PdSbTe (P3m1, no. 156) by DFT-r2SCAN => shortest Pd–Sb bond length 2.69 Å, shortest Pd–Te bond length 2.72 Å
Na<sub>3</sub>FeH<sub>7</sub> (P4<sub>2</sub>/mnm, no. 136) by DFT-r2SCAN => shortest Fe–H bond length 1.51 Å, shortest Na–H bond length 2.18 Å
C3H6S4 (P21/c) by r2SCAN+rVV10 => shortest C–H bond length 1.09 Å, shortest C–S bond length 1.79 Å
Fr<sub>2</sub>InGaI<sub>6</sub> (Fm-3m, no. 225) by r2SCAN+rVV10 => shortest In–I bond length 2.93 Å, shortest Ga–I bond length 3.04 Å, shortest Fr–I bond length 4.23 Å
La3ScIn12 (P4/mmm) by DFT-r2SCAN => nearest-neighbour spacing d(In–In) 3.18 Å, shortest Sc–In bond length 3.18 Å, shortest La–In bond length 3.34 Å
La<sub>5</sub>Mg<sub>3</sub> (Cmmm, no. 65) by DFT-r2SCAN => shortest La–Mg bond length 3.38 Å, nearest-neighbour spacing d(La–La) 3.50 Å
Zr<sub>2</sub>Ru<sub>12</sub>Si<sub>7</sub> (P-6, no. 174) by DFT-r2SCAN => shortest Ru–Si bond length 2.29 Å, shortest Zr–Si bond length 2.96 Å
FeMo2Se4 (P-1) by DFT-r2SCAN => shortest Fe–Se bond length 2.39 Å, shortest Mo–Se bond length 2.50 Å
KTl<sub>2</sub>BiBr<sub>6</sub> (R3, no. 146) by r2SCAN+rVV10 => shortest Bi–Br bond length 2.86 Å, shortest K–Br bond length 3.14 Å, shortest Tl–Br bond length 3.29 Å
Ce<sub>2</sub>Zn<sub>5</sub>Pb (Cmcm, no. 63) by DFT-r2SCAN => nearest-neighbour spacing d(Zn–Zn) 2.54 Å, shortest Zn–Pb bond length 2.72 Å, shortest Ce–Zn bond length 3.09 Å
CuSn<sub>2</sub> (Fm-3m, no. 225) by DFT-r2SCAN => shortest Cu–Sn bond length 2.78 Å
K<sub>2</sub>USb<sub>2</sub>Se<sub>6</sub> (C2/m, no. 12) by r2SCAN+rVV10 => shortest U–Se bond length 2.82 Å, shortest Sb–Se bond length 2.84 Å, shortest K–Se bond length 3.29 Å